According to hybrid DFT (HSE06), Sr₂LaTaO₆ (space group C2/m) (-2% (001) biaxial strain) has a computed band gap E_g of 5.0 eV.